Crystal	Space group	Case	Functional	Remark	Result
molybdenum monophosphide	P-6m2, #187	free-standing 1.12 nm thick (10-10) film, 8 atomic layers, unlike faces with the top one P-terminated, with 9.7 F atoms/nm² adsorbed in an ordered layer on the top face, 300 K, current along [0001], by projection on atomic spheres	r²SCAN	-	layer-resolved ballistic conductance fraction (layer 6 from the top, Mo plane) 13.4 %; layer-resolved ballistic conductance fraction (layer 7 from the top, P plane) 1.7 %; layer-resolved ballistic conductance fraction (layer 8 from the top, Mo plane) 27.3 %
the gas-phase ion-pair formation e⁻ + ZnHMe → ZnH⁺ + CH3⁻ + e⁻	-	-	CCSD(T)//ωB97X-D3(BJ)	not checked against measurements	thermochemical threshold at 0 K 10.99 eV
nitrogen incorporated in place of oxygen in a low-density amorphous InGaZnO4 network (mass density 5.53 g/cm³)	-	at an O site originally bonded to Ga at 1.81 Å, Ga at 1.90 Å, In at 2.14 Å	HSE06 (relaxed in HSE06)	a learned potential made the glass; not checked against measurements, and a related check on crystals missed; one site in one model	E_c − ε(+1/0) 1.36 eV; E_c − ε(0/-1) 0.60 eV; ε(+1/-1) − E_v 1.63 eV; ε(+1/0) − E_v 1.25 eV; ε(0/-1) − E_v 2.01 eV
amorphous Al2O3 with 7.2×10¹⁴ OH/cm²	-	bis(cyclopentadienyl)cobalt adsorbed, 1.11 nm² cell	optB88-vdW//r²SCAN+rVV10	not checked against measurements; one patch of a glass that a learned potential made; the slab has a lower form	molecular ΔE_ads (negative for binding) -1.02 eV
bond scission in Ta(HF)(NH)* to give Ta(NH)* and HF* on the N-terminated ε-TaN(10-11) slab	-	-	optB88-vdW//rev-vdW-DF2	the same calculation in rev-vdW-DF2 missed its lab check; the barrier may be far too high, as the path may not begin at the reactant's lowest pose; only an estimate, as no saddle converged; a reactant or product has no intact minimum; further bonds break past the saddle	activation energy from the adsorbed reactant 0.61 eV
Hf0.5Zr0.5O2:Ge (6.25 cat%) in the monoclinic P21/c phase	-	clamped to the polar phase's (001) plane at +3% biaxial strain, in its own lowest orientation, one quasi-random Hf15Zr15Ge2O64 cell	r²SCAN+rVV10	-	mass density 7.703 g/cc; effective polar phonon frequency 333 cm⁻¹
nitrogen substituting for oxygen in amorphous indium zinc oxide with In:Zn = 5:1	-	charge +1, as N bonded to an O, with O bonded to In at 2.21 Å, In at 2.25 Å, and N bonded to In at 2.09 Å, In at 2.19 Å, In at 2.24 Å	r²SCAN	a learned potential made the glass	interatomic distance of the O–N bond 1.488 Å; maximum harmonic wavenumber ν̃_max of the defect atoms, host held fixed 816 cm⁻¹; net Bader charge of that oxygen atom -0.88 e; net Bader charge of that nitrogen atom -0.85 e
PH2(NCO) → PH2 + NCO (gas phase)	-	-	ωB97M-V//ωB97X-D3(BJ)	not checked against measurements	BDE at 0 K 3.59 eV
heavily B-doped 4H-SiC (P6_3mc) with 2.78% substitution on the Si sublattice (1.3×10²¹ cm⁻³)	-	periodic array of neutral dopants, site beside 4 C (hexagonal), at the undoped r2SCAN lattice, site symmetry 3m, no spin-orbit coupling	HSE06 on r²SCAN geometries	not checked against measurements; another form is close in energy, and other methods may prefer it	doped-to-undoped band velocity ratio at the Fermi surface, corrected for supercell band folding 1.07; retained spectral weight (unfolded band, Fermi surface) 89 %; fraction of the band's weight on boron at the Fermi surface 2.1 %; fraction of the band on the replaced host atom prior to doping, at the Fermi surface 0.7 %
bare (110) face of RuAl	-	F atom (bonded to Ti, and to Ru of the surface) of intact adsorbed TiF4, coverage 1.00 per nm²	PBEsol ΔSCF on r²SCAN+rVV10 geometries	not checked against measurements	F 1s core-level shift (CLS) from F bound to Ti in gas-phase TiF4 after conversion to the vacuum scale by adding the adsorbate-free surface's work function -3.96 eV
amorphous In-Ga mixed oxide with a molar In-to-Ga ratio of 1:2	-	O atom (bonded to 1 In and 2 Ga; 3.76 Å from the defect) at interstitial H (charge +1; as a hydroxyl; nearest metals Ga at 2.3 Å, In at 2.5 Å, In at 2.5 Å, Ga at 2.7 Å and Ga at 2.9 Å)	LAK on r²SCAN geometries	such values missed their lab check; a learned potential made the glass	¹⁷O quadrupolar coupling constant C_Q 6.22 MHz
clean molybdenum (110) surface	-	MoCl5 adsorbed on a full inhibitor layer of methanethiol (bound by MeSH → CH3S* + ½ H2; 7.8 per nm²), 1.54 nm² cell	transition-state theory on r²SCAN+rVV10	not checked against measurements; each molecule is taken to wait as the bound ion; the adsorbed precursor is ionized, so this holds only at about one per cell; with estimated vibrations	Arrhenius activation energy for molecular desorption (400 °C) 2.47 eV; log10(A_des / s⁻¹) for molecular desorption at 400 °C 16.8; log10 of the first-order rate constant for molecular desorption in s⁻¹ at 250 °C -7.0; log10 of the first-order rate constant for molecular desorption in s⁻¹ at 400 °C -1.7; log10 of the first-order rate constant for molecular desorption in s⁻¹ at 550 °C 1.7
regular Hf-O bond near the a-HfO2/a-InGaZnO4 interface	-	2.3 Å into the amorphous HfO2 from interface 1, total charge 0, reaction: Hf-O + H2 → Hf-H + H-O	HSE06 + transition-state theory with a kT/h prefactor	one path at one site in one model; not checked against measurements	log10 of the forward rate constant (s⁻¹) from the ZPE-corrected barrier at 125 °C 9.3; log10 of the forward rate constant (s⁻¹) from the ZPE-corrected barrier at 400 °C 11.0; log10 of the ZPE-corrected reverse rate constant in s⁻¹ at 125 °C 8.8; log10 of the ZPE-corrected reverse rate constant in s⁻¹ at 400 °C 10.7
non-crystalline SiOCN with 11 atom % H (represented by Si40O40N18C10H14)	-	reaction Si-C + HF → Si-F + H-C of one molecule with one Si-C bond, at one 1.86 Å bond picked as typical, with the attacked Si bonded to 2 O, 1 N and 1 C, and the leaving C to 2 H and 2 Si at angles of 109°, 110° and 112° to the bond	r²SCAN+rVV10	not checked against measurements; the glass is a bond-switching model	energy of the pre-reaction complex relative to the gas-phase molecule and the bare glass -0.24 eV
gaseous BeF2	-	name: beryllium difluoride	CCSD(T)//ωB97X-D3(BJ)	not checked against measurements; the ion is at best metastable	electron affinity E(optimized neutral) − E(optimized anion) -0.13 eV; first VDE of the corresponding monoanion 0.52 eV
amorphous In-Ga-Zn oxide (In:Ga:Zn = 5:1:6)	-	O atom (neighbours Zn at 1.95 Å (which has 5 O), Zn at 2.04 Å (5 O), In at 2.15 Å (5 O), In at 2.27 Å (5 O); 2.74 Å from the defect) at interstitial H (charge -1; as H on metal; nearest metals In at 1.8 Å, Zn at 2.2 Å, Zn at 2.5 Å, Zn at 3.2 Å and In at 3.3 Å)	HSE06 on r²SCAN geometries	such values missed their lab check; a learned potential made the glass; usually not the lowest form at this charge	¹⁷O quadrupolar coupling constant C_Q -2.44 MHz; EFG asymmetry parameter η 0.41
breaking of the Si–N bond by an aqueous OH⁻ ion in a Si(OSiH3)2(NH2)-NHSiH3 cluster representing silicon oxynitride	-	3 further explicit waters, etchant at 1 mol/L, associative path	ωB97M-V/SMD//B3LYP-D4	this method missed its lab check; the change with temperature is unreliable; probably overstates the barrier, as another protonated group would leave first; ωB97M-V's Si-N barriers are far below those from measured etch rates	Gibbs free energy barrier at 80 °C (largest rise from the reactants or any preceding minimum, including off-path minima) 60.1 kJ mol⁻¹; log10 of the per-bond transition state theory rate in s⁻¹ at 80 °C in 1 M etchant 4.0
bare (100) face of TiN	-	surface N atom (bonded to 5 Ti, and to Al of the adsorbate; 0.1 Å above the adsorbate-free surface's top heavy atom) beside intact adsorbed AlEt3, coverage 0.86 per nm²	r²SCAN+rVV10	-	smallest bond length d(N–Ti) 2.18 Å; N-Ti bond length (max) 2.20 Å; N–Al(ads) bond length 1.93 Å
hydrogen interstitial (H_i) in amorphous In-Zn oxide with In:Zn = 1:5	-	charge -1, with H bonded to Zn at 1.65 Å, Zn at 1.72 Å, Zn at 2.11 Å, and 2.50 Å from the nearest O	r²SCAN	a learned potential made the glass; this method's wavenumbers just missed their lab check	highest harmonic vibrational frequency of H 1668 cm⁻¹; Bader net charge on hydrogen -0.47 e
fluorine substituting for oxygen in amorphous gallium zinc oxide with Ga:Zn = 1:1	-	at an O site originally bonded to Ga at 1.80 Å, Ga at 1.83 Å, Zn at 1.95 Å	r²SCAN	a learned potential made the glass; not checked against measurements; one site in one model	V_O filling energy per ½F2 (charge 0 vacant, +1 occupied, ε_F at the CBM, negative if energy is released) -4.14 eV; V_O filling energy per ½F2 (charge +2 vacant, +1 occupied, ε_F at the CBM, negative if energy is released) -4.98 eV
wurtzite AlN	P63mc	C on N's site next to a vacancy of Al, charge -2	r²SCAN	-	average net Bader charge of 3 aluminum atoms at a distance of 2.3 Å from the defect centre 2.37 e; average net Bader charge of 3 nitrogen atoms at a distance of 2.6 Å from the defect centre -2.26 e; average net Bader charge of 5 aluminum atoms at a distance of 3.3 Å from the defect centre 2.40 e; average net Bader charge of 3 nitrogen atoms at a distance of 3.8 Å from the defect centre -2.37 e; average net Bader charge of 2 aluminum atoms at a distance of 3.8 Å from the defect centre 2.39 e; average net Bader charge of 2 aluminum atoms at a distance of 3.9 Å from the defect centre 2.39 e
densified amorphous SiO2	-	reaction Si-O + HF → Si-F + H-O of one molecule with one Si-O bond, at one 1.65 Å bond picked for a low transition state, with the attacked Si bonded to 4 O, and the leaving O to 2 Si at an angle of 123° to the bond	rev-vdW-DF2 on r²SCAN+rVV10 geometries	the same calculation in r2SCAN+rVV10 missed its lab check on reaction energies; the glass is a bond-switching model	reaction energy relative to the gas-phase molecule and the pristine glass (negative = exothermic) -0.87 eV
elemental silicon	Fd-3m, #227	interstitial Ag at the 30° Shockley partial, Burgers vector 1/6⟨112⟩, line along ⟨110⟩, glide plane (111), core structure: glide set, with its core atoms paired along the line, one defect per 15.4 Å of line	dielectric-dependent r²SCAN hybrid on r²SCAN geometries	the same calculation in r2SCAN missed its lab check	defect–dislocation binding energy for q = +1, positive for attraction 1.33 eV
amorphous 5:1:3 indium-gallium-zinc oxide	-	Zn atom (neighbours O at 1.86, 1.88 and 2.05 Å; nearest metal Zn at 2.95 Å; 2.16 Å from the defect) at an O vacancy (charge +1; the missing O was bonded to 1 Ga and 2 Zn; nearest metals Ga at 1.8 Å, Zn at 2.0 Å, Zn at 2.2 Å, In at 2.9 Å and Ga at 3.4 Å)	LAK on r²SCAN geometries	a learned potential made the glass; this form is never the stable one in HSE06	local s spin magnetization inside the PAW sphere 0.001 electrons; p-projected spin density integrated over the atomic PAW sphere 0.011 electrons; d contribution to the atomic spin moment inside the PAW sphere 0.012 electrons